First-principles data

Q: What does HISS give for Ca₁₁LaAg₈Ga₄ [I4/mmm, no. 139]?
A: The density of states within about 0.4 eV of the Fermi level is 0.521 states/eV per atom.

Q: What does r²SCAN+rVV10 give for an Au-on-Pd substitution (Au_Pd) in YPdAs₂ [C2/m, no. 12] (1 in 8) (remark: doubtful: the cells may differ in a second way, such as a distortion that only some of them made, so their differences needn't come from the stated change)?
A: The density of states within about 0.4 eV of the Fermi level is 0.573 states/eV per atom.

Q: What does PBEsol give for a F-on-O substitution (F_O) in CaMn₇O₁₂ [Im3̄, no. 204] (4.17% F) (remark: not the ground state)?
A: The density of states within about 0.4 eV of the Fermi level is 0.394 states/eV per atom, the spin polarisation near the Fermi level is -12.83 %, the net spin moment of the cell is 53.67 μB and the largest spin moment on one atom is 3.425 μB.

Task: estimate the r2SCAN result for Fe substituting for Cr in CrNi5Cu2 [I4/mmm] (1 in 4).
Answer: density of states within about 0.4 eV of the Fermi level 0.870 states/eV per atom, spin polarisation near the Fermi level -15.13 %, net spin moment of the cell 20.41 μB and largest spin moment on one atom 3.224 μB

Task: estimate the PBEsol result for BaMgGe [P4/nmm, no. 129].
Answer: density of states within about 0.4 eV of the Fermi level 0.188 states/eV per atom, shear modulus (Hill average) 24.33 GPa, Young's modulus (Hill average) 59.45 GPa, elastic constant C11 77.09 GPa, elastic constant C12 11.28 GPa and elastic constant C13 22.09 GPa

Q: What does PBEsol give for a neutral vacant Ni site (Va_Ni) (4-fold site) in Ca₂NbNi₃As₄ [P4̄m2, no. 115] (30-atom cell)?
A: The density of states within about 0.4 eV of the Fermi level is 0.491 states/eV per atom.

Task: estimate the r2SCAN result for Nb₅CrCN₅ [Pm, no. 6] (remark: not the ground state).
Answer: density of states within about 0.4 eV of the Fermi level 0.371 states/eV per atom, spin polarisation near the Fermi level 6.43 % and largest spin moment on one atom 2.750 μB

Task: estimate the mBEEF result for L12 NbRh₃.
Answer: density of states within about 0.4 eV of the Fermi level 0.509 states/eV per atom

Task: estimate the r²SCAN+rVV10 result for Mo substituting for Ti (6-fold site) in Ti2Ni [Fd-3m] (1 in 16).
Answer: density of states within about 0.4 eV of the Fermi level 1.269 states/eV per atom

Q: What does PBEsol give for MgLa2N2 [I4/mmm]?
A: The density of states within about 0.4 eV of the Fermi level is 0.375 states/eV per atom.

Q: What does PBEsol give for a Pb-on-Si substitution (Pb_Si) (9-fold site) in tetragonal Ta₅Si₃ (8.33% Pb)?
A: The density of states within about 0.4 eV of the Fermi level is 0.382 states/eV per atom.

Task: estimate the r2SCAN result for EuFe₄P₁₂ [Im3̄, no. 204].
Answer: density of states within about 0.4 eV of the Fermi level 0.377 states/eV per atom, spin polarisation near the Fermi level 62.98 % and largest spin moment on one atom 6.334 μB